Simulation summary

O vacancy with 2 N in place of 2 O beside it near the interface of amorphous Al2O3 on β-Ga2O3(-201), depth 1.1 Å in β-Ga2O3 (from interface 1)
functional: HSE06
remark: one site in one model
net spin moment (charge state 0): 0.00 μB

amorphous Ga2O3, O atom (bonded to 3 Ga; 2.56 Å from the defect) at an O vacancy holding one H (charge -1; as H on metal; the missing O was bonded to 3 Ga; nearest metals Ga at 1.9 Å, Ga at 1.9 Å, Ga at 2.0 Å, Ga at 2.6 Å and Ga at 3.2 Å)
functional: r2SCAN
remark: such values missed their lab check; a learned potential made the glass; metals trap two of the electrons
quadrupole coupling C_Q of ¹⁷O: 6.51 MHz
field-gradient asymmetry η: 0.38

bare monoclinic ZrO2(-111), surface Zr atom (bonded to 6 O, and to Cl of the adsorbate; 1.3 Å below the adsorbate-free surface's top heavy atom; one of 3 alike) beside intact adsorbed TiCl4, coverage 0.75 per nm²
functional: r²SCAN on r²SCAN+rVV10 geometries
Bader charge of Zr (ground state): 2.63 e
Bader charge of Zr (with the core hole, counting its charge): 2.66 e
range of the initial-state Zr 3d5/2 shifts over the like atoms (highest less lowest): 0.25 eV

H substituting for one Si atom in the top layer of Si/Ti-terminated TiSi(210), axes b < c < a, H sits at the side of the vacancy, whose formation is included
functional: BEEF-vdW on rescaled rev-vdW-DF2 geometries
remark: the same calculation in rev-vdW-DF2 missed its lab check on pure metals
substitution energy (H taken from gaseous ½ H2, Si returned to solid Si): 1.65 eV
segregation energy (from the like site 5.0 Å deep, negative if this site is favored): -0.35 eV

α-cristobalite SiO2(101) with 4.9 single silanols per nm², band of the Hf-O stretch of OH bonded to Hf (mixed with the bend of OH bonded to Hf; the 3rd highest in wavenumber of 3 such; 2 modes per cell) at the reacting site before the step Hf-O-H* + SiH(NMe2)3 → Hf-O-SiH(NMe2)2* + HNMe2 (earlier: HfCl4 binds at O-H and loses Cl as HCl, then H2O replaces the grafted group's Cl with OH, releasing HCl (three times)), 1.6 nm² cell
functional: PBEsol
mean length of the stretching bonds: 2.028 Å

monoclinic hafnium oxide (P2_1/c, monoclinic), Si-W pair (Si_Hf–W_Hf), charge +1, spin 1/2, about C1 symmetry, nucleus: Si with 4 O at 1.64 to 1.71 Å, part of the defect, 3.82 Å from the atom with the most spin
functional: PBEsol on HSE06 geometries
remark: the isotropic part lacks core polarization
isotropic ²⁹Si hyperfine coupling a: -1.77 MHz
axial ²⁹Si hyperfine coupling b (A∥ = a + 2b): -0.30 MHz

cubic diamond (carbon), B–vacancy pair (B_C–V_C), overall spin moment 1 μB when the defect charge is 0, 2 μB when it is -1
functional: r2SCAN
remark: such values missed their lab check
relaxation energy (charge 0, from the geometry of charge -1): 0.14 eV
Huang Rhys factor (charge 0, from the geometry of charge -1): 2.0
effective phonon energy (charge 0, along the 0/-1 configuration coordinate): 69 meV
relaxation energy (charge -1, from the geometry of charge 0): 0.14 eV
Huang Rhys factor (charge -1, from the geometry of charge 0): 2.0
effective phonon energy (charge -1, along the 0/-1 configuration coordinate): 69 meV

Hf0.5Zr0.5O2 in the monoclinic P21/c structure with 1.56% O-site vacancies, uncompensated, in-plane lattice fixed to the polar phase's (111) plane at +2% biaxial strain, most stable orientation of this phase, one Hf16Zr16O63 special quasirandom structure
functional: PBEsol
remark: not checked against measurements
energy relative to the polar Pca21 film: -21.6 meV per formula unit

3C-silicon carbide, Fe atom occupying a Si lattice site (Fe_Si), 3C polytype, charge 0, spin 2, about C3v symmetry, nucleus: Fe with 4 C at 1.97 to 1.99 Å, part of the defect and with the most spin
functional: DD-PBE0 on HSE06 geometries
remark: transition-metal guests' couplings missed their lab check; may be spin-contaminated; the orbital term is left out, and may be large
isotropic ⁵⁷Fe hyperfine coupling a: -8.98 MHz
axial ⁵⁷Fe hyperfine coupling b (A∥ = a + 2b): -2.57 MHz

TiSi2 (Cmcm), Ni migration by the vacancy mechanism, on Ti's site, paired with a vacancy of Ti, axes a < c < b, rich limits set by the pure elements or spontaneous vacancies, ignoring other compounds
functional: r2SCAN
remark: this method missed its lab check; diffusion in real samples may be far faster
activation energy of diffusion with equilibrium vacancies (Ti-rich): 6.42 eV
activation energy of diffusion with equilibrium vacancies (Si-rich): 5.01 eV

excess carbon atom in a-Ta4N5, one supercell, lowest-energy site, Ta at 2.11, 2.19, 2.19, 2.27 and 2.27 Å, without ZPE
functional: RPBE on rescaled r²SCAN geometries
remark: not checked against measurements; a most stable site has a host atom moved to another place, and a lower one may have been missed; a learned potential made the glass
solution energy at the most stable site (per atom, from diamond): -0.49 eV

bare anatase TiO2(101), reaction SiH3(NiPr2) → SiH3* + NiPr2* (dissociative adsorption), 1.16 nm² cell
functional: HSE06-D3(BJ)//r²SCAN+rVV10
remark: not checked against measurements
adsorption energy before reaction (negative if bound): -1.08 eV
reaction energy (from the separated reactants to the product): -1.19 eV
reaction energy (from the separated reactants to the product, at the best site found): -1.29 eV

silicon nitride wet-etch step in which aqueous HF with H3PO4 breaks the Si-N bond of the model cluster SiH(OH)2-NHSiH3, microsolvated by 3 additional H2O, c(preassociated etchant) = 1 mol/L, associative path
functional: LC-ωPBE-D3(BJ)/SMD//B3LYP-D4
remark: this method missed its lab check; no saddle was found, so a constrained structure stands in for it
Gibbs energy of the second transition state relative to the separated reactants (Si-N breaks, 25 °C): -8.8 kJ/mol

gaseous Zr(OMe)4(NCMe), name: (acetonitrile)tetramethoxozirconium
functional: ωB97M-V//ωB97X-D3(BJ)
N 2p share of the extra electron's orbital in the rearranged anion: 37 %
C 2p share of the extra electron's orbital in the rearranged anion: 27 %
Zr 4d share of the extra electron's orbital in the rearranged anion: 9 %
C 2s share of the extra electron's orbital in the rearranged anion: 9 %
O 2p share of the extra electron's orbital in the rearranged anion: 5 %
H 1s share of the extra electron's orbital in the rearranged anion: 4 %

lanthanum oxide (P-3m1, trigonal), A-type structure, uniaxial tension along [2-1-10], all other stress components relaxed
functional: r2SCAN
remark: not checked against measurements; in r2SCAN an instability sets in before the peak
engineering tensile strain at the peak stress: 25 %

interstitial Cl in amorphous Ga-Zn oxide (Ga:Zn = 1:2), mean over sites, Fermi level at the conduction band minimum, against ½Cl2
functional: DD-PBE0
remark: a learned potential made the glass; not checked against measurements
formation energy (charge -1): -2.19 eV